First-principles data

| crystal | space group | system | theory | remark | result |
|---|---|---|---|---|---|
| MoO2Cl2 adsorbed on Si(100)-(2×1), with one NH2 and one H on each dimer, and every NH2 on the same side of the row | - | coverage 0.85 per nm², intact | RPBE-D3//r²SCAN+rVV10 | not checked against measurements; at best metastable, as a reacted form is lower in r2SCAN+rVV10 | adsorption energy (negative if bound) -1.02 eV |
| a-Ta₂O₅ with a surface OH coverage of 4.7 per nm² | - | acetylacetone (enol) adsorbed, 1.27 nm² periodic slab, gas held at 10 Pa | transition-state theory on optB88-vdW//r²SCAN+rVV10 | not checked against measurements; one patch of a glass that a learned potential made; the slab has a lower form | log10 of the equilibrium fractional coverage by the intact molecule, ignoring reactions (250 °C) -1.6 |
| reaction MoO2F2(g) + H2O(g) → Mo(s) + 3/2 O2(g) + 2 HF(g) | - | - | optB88-vdW//rev-vdW-DF2 | this method missed its lab check, putting depositions too far uphill | electronic reaction energy 7.94 eV; reaction free energy with each gas at 1 bar (200 °C) 6.96 eV; reaction free energy with each gas at 1 bar (300 °C) 6.77 eV; reaction free energy with each gas at 1 bar (400 °C) 6.59 eV |
| Sc + As system (two neutral atoms in free space) | - | different orbitals for different spins, lowest state found | scalar-relativistic LDA | unlike r2SCAN's | net number of unpaired spins (1.3 Å apart) 0.00 |
| near-interface oxygen vacancy in a-HfO₂/a-Al₂O₃ | - | a-Al₂O₃ side, 4.2 Å from interface 2, site with 3 Al nearest neighbors | DFT-HSE06 | one site in one model; a metastable level; a nearby site is lower; a lower state of another sort isn't counted; a lower structure may be missing; this method missed its lab check; includes rebonding | vertical level above valence band of amorphous HfO2 (charge +1 to +2) 2.35 eV; relaxation energy after the vertical transition (charge +1 to +2) 1.92 eV; mass-weighted displacement ΔQ between the charge states (+2/+1) 13.9 amu^½ Å |
| hydrogenated amorphous silicon, with 10% H (modelled as H12Si108) | - | reaction Si-H + H2O → Si-OH + H2 of one molecule with one Si-H bond, at one 1.5 Å bond picked for a low product, with the attacked Si bonded to 1 H and 3 Si, and the leaving H to 1 Si | r²SCAN on r²SCAN+rVV10 geometries | barely checked against measurements; a learned potential made the glass; some cells of the glass have a lower form; probably about 0.2 eV too low, to judge by coupled cluster on molecules | transition-state energy (relative to the free gas and the empty glass) 1.43 eV |
| gas-phase reaction SiHMe3 + H2O → SiMe3(OH) + H2 | - | - | ωB97M-V//PBE0-D3(BJ) | not checked against measurements; the barrier from the reactants' complex may be much higher | activation enthalpy at 298 K (one step, from separated reactants) 152.8 kJ/mol; Gibbs energy of activation at 298 K and 1 bar (one step, from separated reactants) 195 kJ/mol; Gibbs energy of activation at 500 K and 1 bar (one step, from separated reactants) 224 kJ/mol; Gibbs energy of activation at 700 K and 1 bar (one step, from separated reactants) 253 kJ/mol |
| fluorosilicate glass (SiOF) with 7% F (modelled as Si36F8O68) | - | reaction Si-O + HF → Si-F + H-O of one molecule with one Si-O bond, at one 1.62 Å bond picked as typical, with the attacked Si bonded to 4 O, and the leaving O to 2 Si at an angle of 150° to the bond, at the transition state | r²SCAN+rVV10 | the glass is a bond-switching model | imaginary wavenumber with the rest of the glass held still 306 cm-1; distance from the attacked Si to the leaving O 1.81 Å; distance from the attacked Si to the molecule's F 1.90 Å; distance from the molecule's F to the transferred H 1.27 Å; distance from the leaving O to the transferred H 1.11 Å |
| gas-phase ion-pair formation e⁻ + InH3(SMe2) → InH3⁻ + Me2S⁺ + e⁻ | - | - | PBE0-D3(BJ)//ωB97X-D3(BJ) | not checked against measurements | thermochemical threshold energy at 0 K 8.54 eV |
| CaCu | P2₁/m | structure optimized with r2SCAN, axes chosen so that c > a > b | LAK + Boltzmann transport with a constant mean free path | the same calculation in r2SCAN missed its lab check; so anisotropic that a polycrystal's value can lie far from the mean | ordinary weak-field Hall coefficient at 295 K (negative if electron-like) (averaged over directions) -3.81 ×10⁻¹⁰ m³/C |
| gas-phase dissociation Mo(NtBu)(NMe2)⁻ → Mo(NtBu) + NMe2⁻ | - | - | ωB97M-V//ωB97X-D3(BJ) | not checked against measurements; a ground state's spin is unsure | dissociation energy at 0 K 3.86 eV |
| a-In–Ga–Zn–O with cation ratio In:Ga:Zn = 1:4:1 | - | Ga atom (bonded to 4 O; to 5 O without the defect; 3.41 Å from the defect) at an O vacancy holding one H (charge +1; as H on metal; the missing O was bonded to 1 In and 2 Ga; nearest metals Ga at 1.7 Å, Ga at 1.9 Å, In at 2.2 Å, Ga at 3.4 Å and In at 3.4 Å) | HSE06 on r²SCAN geometries | such values missed their lab check; a learned potential made the glass | quadrupole coupling C_Q of ⁷¹Ga 16.0 MHz |
| single W adatom on one layer of pseudomorphic Ag on Ru(0001) | - | - | r²SCAN+rVV10 | this method missed its lab check on metal adatoms; the adatom is metastable, as it's lower once it enters or rearranges the surface; the added element's arrangement is assumed | adsorption energy from the free atom (negative if bound) -2.464 eV |
| aqueous cleavage of the Si-Si bond of Si(OSiH3)(SiH3)(OH)-SiH3 (a cluster model of silicon with oxygen) by F⁻ | - | 3 extra explicit H2O, [etchant] = 1 M, associative pathway | r²SCAN-D4/SMD//B3LYP-D4 | this method missed its lab check | Gibbs energy barrier at 25 °C (largest rise from the reactants or any minimum reached first) 46.1 kJ/mol; log10 of the Eyring rate per bond in s⁻¹ (25 °C, 1 mol/L of etchant) 4.7 |
| reaction Ti(N(CH3)2)(Cp)* → Ti(N(CH3)2)* + (Cp)* on Al-terminated Al3Ti(110) | - | - | harmonic transition-state theory on optB88-vdW//rev-vdW-DF2 | the same calculation in rev-vdW-DF2 missed its lab check on barriers; the program warned about an electronic state | log10 of the forward rate constant in s⁻¹ (200 °C) -9.3; log10 of the forward rate constant in s⁻¹ (300 °C) -5.3; log10 of the forward rate constant in s⁻¹ (400 °C) -2.4; log10 of the backward rate constant in s⁻¹ (300 °C, per site at unit coverages) 6.7 |
| SiClI₂* → SiI₂* + Cl* on the Si-terminated C54-TiSi₂(111) surface | - | - | rev-vdW-DF2 | - | Cl-Si distance in the transition state (breaking bond) 2.74 Å; magnitude of the transition state's imaginary frequency (rigid slab) 72 cm-1; net Bader charge on the adsorbate in the transition state -0.78 e; zero-point correction to the forward barrier -0.01 eV |
| otherwise H-covered Si(110) | - | reaction Si2H6(g) → Si2H5* + H* (dissociative adsorption; Si2H5 goes to the Ge atom and H to the Si atom) at two bonded surface atoms (bare Si and bare Ge), 1.25 nm² cell | transition-state theory on HSE06-D3(BJ)//r²SCAN+rVV10 with a ωB97M-V cluster correction | r2SCAN+rVV10 missed its lab check on barriers | log10 of the rate constant of crossing the barrier in s⁻¹ (from the adsorbed state, 800 °C) 9.9; log10 of the rate constant of crossing the barrier in s⁻¹ (from the adsorbed state, 1000 °C) 10.2 |
| hydrogenated amorphous silicon carbide (SiC:H) with 42% H (modelled as Si40C44H60) | - | reaction Si-H + HCl → Si-Cl + H2 of one molecule with one Si-H bond, at one 1.51 Å bond picked as typical, with the attacked Si bonded to 1 H and 3 C, and the leaving H to 1 Si | r²SCAN on r²SCAN+rVV10 geometries | barely checked against measurements; the glass is a bond-switching model; probably about 0.2 eV too low, to judge by coupled cluster on molecules | transition-state energy (relative to the free gas and the empty glass) 1.95 eV; activation barrier (from the molecule's lowest state beside the bond) 1.60 eV |
| Hf₀.₅Zr₀.₅O₂:La,Al (antipolar Pbca, La = 3.12% of cations, Al = 3.12% of cations, compensating V_O = 1.56% of O sites) | - | zero pressure, one Hf₁₅Zr₁₅LaAlO₆₃ SQS | DFT (LDA) | not checked against measurements | energy relative to the polar Pca21 phase -18.5 meV per formula unit |
| amorphous Si2N2O with 1.7 NH2, 3.4 OH and 3.4 NH per nm² | - | reaction O-H* + PCl3 → O-PCl2* + HCl, 1.18 nm² cell | optB88-vdW//r²SCAN+rVV10 | r2SCAN+rVV10 missed its lab check on barriers; its edge-sharing tetrahedra may be unusually reactive; one patch of a glass that a learned potential made; the slab has a lower form | activation barrier (from the adsorbed state) 0.96 eV; transition-state energy (relative to the separated reactants) 0.29 eV |
| underdense amorphous InGaZnO₄ of density 5.24 g/cm³ | - | O atom (neighbours Zn at 1.90 Å (which has 3 O), Ga at 1.96 Å (5 O), In at 2.23 Å (5 O), In at 2.49 Å (5 O); 3.26 Å from the defect) at an O vacancy (charge +2; the missing O was bonded to 1 Ga and 2 Zn; nearest metals Zn at 2.1 Å, Zn at 3.1 Å, Zn at 3.3 Å, Zn at 3.4 Å and In at 3.4 Å), 1 eV broadening, energies calibrated against the measured ZnO peak | r²SCAN with half a core hole | not checked against measurements; a learned potential made the glass; includes a lasting rearrangement of the glass | peak cross-section of the O K-edge absorption (1st of 2 peaks) 1.11 Mb; peak cross-section of the O K-edge absorption (2nd of 2 peaks) 0.73 Mb |
| Al-doped rutile TiO₂ with 2 Al replacing Ti and 1 O vacancy per 8 formula units | - | lowest arrangement found, (101) film at 0% biaxial strain, space group Cm, the ideal rutile cell's axes, single domain at 0 K and fixed strain | DFT-PBEsol | the same calculation in r2SCAN+rVV10 missed its lab check; undoped rutile TiO2 comes out much too soft | lowest principal static permittivity 28.2; middle principal static permittivity 29.4; highest principal static permittivity 78.4 |
| gaseous Si(OH)(OtBu) | - | name: (tert-butoxo)(hydroxo)silicon | ωB97M-V without VV10//ωB97X-D3(BJ) | not checked against measurements | mean static electronic polarizability 13.1 Å³ |
| Tc + Lu system (two neutral atoms in free space) | - | technetium projectile, lutetium target at rest, energies in the laboratory system, classical scattering by the repulsive branch of the lowest state identified | scalar-relativistic r²SCAN | not checked against measurements | nuclear stopping cross section (at 156 eV) 329 eV Å²; nuclear stopping cross section (at 468 eV) 669 eV Å²; nuclear stopping cross section (at 1560 eV) 1330 eV Å²; nuclear stopping cross section (at 4679 eV) 2260 eV Å² |
| gas-phase reaction Ti(tBu)(OMe)3 → Ti(OMe)3 + tBu | - | - | a collision-limit estimate on ωB97M-V//PBE0-D3(BJ) | not checked against measurements; unsure, as CCSD(T) disagrees | log10 of an upper bound on the high-pressure rate constant in s⁻¹ (200 °C) 0.6; log10 of an upper bound on the high-pressure rate constant in s⁻¹ (300 °C) 4.3; log10 of an upper bound on the high-pressure rate constant in s⁻¹ (400 °C) 6.9 |
| bulk BaTiO₃ crystal with tetragonal P4mm symmetry | - | at -0.6% biaxial strain in its (001) plane | r²SCAN+rVV10 | not checked against measurements | spontaneous polarization normal to (001) 37.4 μC/cm² |
| Rh | Fm3̄m | freestanding 0.67-nm-thick (110)-oriented thin film, 5 atomic planes, ordered array of 9.8 N adatoms per nm² on the upper surface | PBEsol on rescaled r²SCAN geometries | not checked against measurements | adsorption energy per N atom (against ½ N2, negative if bound, without zero-point energy) -0.30 eV |
| single Mo_Al defect 5.8 Å beneath the Al-terminated RuAl(100) surface | - | - | r²SCAN+rVV10 on rescaled rev-vdW-DF2 geometries | the same calculation in rev-vdW-DF2 missed its lab check on pure metals | substitution energy (Mo taken from solid Mo, Al returned to solid Al) 0.55 eV |
| wurtzite AlN with Ca on 4.17% of the cation sites and Si on 4.17% of the cation sites | - | stress-free, one quasi-random Al44Ca2Si2N48 cell, single domain | DFT (LDA) | not checked against measurements | piezoelectric constant e33 1.62 C/m²; piezoelectric constant e31 -0.64 C/m²; piezoelectric constant e15 -0.39 C/m²; piezoelectric constant e31,f of a clamped film -1.18 C/m² |
| Ge-doped polar orthorhombic Hf₀.₅Zr₀.₅O₂ (Pca2₁) with Ge on 6.25% of cation sites | - | film constrained in plane to the (111) net of the polar phase, biaxially strained by -2%, own lowest-energy orientation, alloy modeled by one Hf₁₅Zr₁₅Ge₂O₆₄ SQS | r²SCAN+rVV10 | not checked against measurements | shortest edge of the pseudocubic cell 4.980 Å; middle edge of the pseudocubic cell 5.018 Å; longest edge of the pseudocubic cell 5.239 Å |
| CH₃F on the TiN(111) surface passivated by a complete layer of NH where the next N layer would be | - | molecular adsorption, coverage 1.08 nm⁻² | r²SCAN+rVV10 | an idealized termination | deformation energy of the surface 0.02 eV; deformation energy of the adsorbate 0.00 eV; interaction energy of the deformed adsorbate and surface -0.23 eV; nonlocal dispersion term of the adsorption energy -0.13 eV; zero-point energy change on adsorption 0.02 eV; highest harmonic wavenumber of the adsorbate 3112 cm-1 |
| SiF4 adsorbed on Ni/Si-terminated NiSi(010) (axes b < a < c) | - | - | r²SCAN+rVV10//rev-vdW-DF2 | the same calculation in rev-vdW-DF2 missed its lab check on binding energies | harmonic free energy of adsorption at 10 Pa (200 °C) 0.80 eV; harmonic free energy of adsorption at 10 Pa (300 °C) 1.01 eV; harmonic free energy of adsorption at 10 Pa (400 °C) 1.22 eV |